First-principles data

Q: What does ωB97M-V//r²SCAN+rVV10 give for SiF2 adsorbed on α-cristobalite SiO2(101) with a mixed termination of 2.4 trimethylsiloxy and 2.4 OH nm⁻² (coverage 0.61 per nm², intact) (remark: not checked against measurements; distant slab atoms move, so it may depend on the cell's size; one of several forms of this termination; at best metastable, as a reacted form is lower in r2SCAN+rVV10)?
A: The adsorbate binding energy Eb (more negative = stronger binding) is -0.64 eV.

Task: estimate the r²SCAN+rVV10 result for the reaction In-O + H2O → In-OH + H-O of one molecule with one In-O bond in amorphous In2O3 (at one 2.07 Å bond picked for a low transition state and for a low product, with the attacked In bonded to 5 O, and the leaving O to 3 In at angles of 90° and 143° to the bond) (remark: a learned potential made the glass; other bonds change too).
Answer: ZPVE contribution to the reactant-complex energy (w.r.t. the infinitely separated molecule and glass) 0.07 eV

Q: What does DD-PBE0 on HSE06 geometries give for As-site O next to the Ga vacancy (OAs–VGa) in zincblende gallium(III) arsenide in F-43m, No. 216 (charge 0, spin 1, about Cs symmetry, nucleus: As with 3 Ga at 2.44 to 2.46 Å, with the most spin, mean of 2 alike) (remark: the isotropic part lacks core polarization)?
A: The ⁷⁵As isotropic hyperfine coupling constant a_iso is 165 MHz and the ⁷⁵As anisotropic hyperfine constant b (A∥ = a + 2b) is 55.5 MHz.

Q: What does PBE0-D3(BJ) give for the gas-phase reaction Sn(EtCp)2 → Sn(EtCp) + EtCp (remark: not checked against measurements)?
A: The reaction enthalpy for bond cleavage at 298 K is 257.7 kJ mol⁻¹ and the reaction entropy at a temperature of 298 K and a pressure of 1 bar is 205 J/(mol K).

Q: What does r²SCAN+rVV10 give for a Pca2_1 Hf0.5Zr0.5O2 (111) slab in vacuum (2 cation layers) (polar axis c, Hf and Zr in alternate planes, with 1 × (OH⁻ added on the positive face and H⁺ added on the negative face) per 45 Å² cell) (remark: not checked against measurements)?
A: The E_surf (mean of both faces, relative to the crystal and free H2O at 0 K) is 1.2 J/m2, the energy above the monoclinic bulk (space group P21/c), with H2O referenced to the free molecule at 0 K is 895.2 meV per cation, the total energy of the corresponding bulk phase relative to the bulk m-phase (P21/c) is 38.7 meV per cation and the reaction energy relative to the bare film per pair of charges added to the surfaces, with uptake of H2O (negative if favorable) is -1.815 eV.

Task: estimate the hybrid DFT (HSE06) result for In on Si's site next to Zn on Si's site in diamond cubic Si in Fd-3m (charge 0, spin 1/2, about Cs symmetry, nucleus: Si with 4 Si at 2.36 to 2.37 Å, 3.82 Å from the atom with the most spin, mean of 2 alike) (remark: the cell is far too small for this state; the isotropic part lacks core polarization).
Answer: isotropic part of the ²⁹Si hyperfine tensor -4.94 MHz and axial component b of the ²⁹Si hyperfine tensor (A∥ = a + 2b) -2.73 MHz

Q: What does r²SCAN+rVV10 give for rutile-structured TiO2 with Ti-site co-substitution of 2 Sc and 1 W per 8-f.u. supercell (lowest arrangement found, stress-free, space group Imm2) (remark: not checked against measurements)?
A: The maximum O displacement from the ideal position is 0.12 Å.

Task: estimate the r²SCAN with a full core hole result for an O atom (neighbours In at 2.04 Å (which has 6 O), In at 2.10 Å (6 O), In at 2.11 Å (6 O)) in amorphous In-Ga oxide (In:Ga = 3:1) (defect-free, quenched sample 3, 1 eV broadening, energy scale calibrated to ZnO's measured peak) (remark: such values missed their lab check; a learned potential made the glass).
Answer: O K-edge XANES onset energy at σ = 0.25 Mb 531.01 eV, O K-edge XAS intensity-weighted average energy (IWAE, 528–548 eV) 538.45 eV, photon energy of the 1st of 3 absorption maxima at the oxygen K edge 532.9 eV, position of the 2nd of 3 oxygen K-edge absorption peaks 535.4 eV and O K-edge photoabsorption peak location (no. 3 of 3) 538.3 eV

Q: What does ωB97M-V/SMD//B3LYP-D4 give for the aqueous cleavage of the Si-O bond of SiF2-O in the ring SiF2O(SiH2O)4 (a cluster model of SiO2) by H3PO4 (3 further explicit waters, etchant at 1 mol/L, associative path) (remark: this method missed its lab check)?
A: The electronic energy change on forming the reactant complex from the isolated reactants is -48.2 kJ mol⁻¹, the relative electronic energy of TS1 (Si–O bond forming, separated reactants = 0) is -46.1 kJ mol⁻¹, the electronic energy of adduct IM1 with respect to the separated reactants is -50.2 kJ mol⁻¹, the ΔE(TS2, H transfer) relative to separated reactants is -25.9 kJ mol⁻¹, the ΔE_elec of INT2 (adduct) vs. separated reactants is -31.8 kJ mol⁻¹ and the ΔE(TS3, Si–O cleavage) relative to isolated reactants is -24.1 kJ mol⁻¹.

Task: estimate the DFT (LDA) result for Al/Ta co-doped tetragonal ZrO2 (P42/nmc) with 6.25% Al and 6.25% Ta on the cation sites (clamped to the polar phase's (001) plane at +2% biaxial strain, in its own lowest orientation, one quasi-random Zr28Al2Ta2O64 cell) (remark: not checked against measurements; the tetragonal cell is distorted, and is tetragonal only on average).
Answer: mean optical dielectric constant 5.34

Q: What does PBE0-D3(BJ) give for the gas-phase reaction BH2(OMe) → BH + MeOH?
A: The imaginary frequency of the transition state (absolute value) is 1202 cm^-1, the TS B-H bond distance (cleaving bond) is 1.583 Å, the TS B-O bond distance (cleaving bond) is 1.510 Å and the d(O-H) of the forming bond in the transition state is 1.055 Å.

Task: estimate the DFT (LDA) result for a 5-layer stack of WS2 in AbA CaC BcB AbA BaB stacking (sites lettered from the bottom, anions in capitals) (remark: not checked against measurements).
Answer: a (constrained to the monolayer lattice constant aML) 3.131 Å, Δφ (electrostatic potential in vacuum, above minus below) 237.4 mV and P_2D (out of plane, positive upward) 2.102 pC/m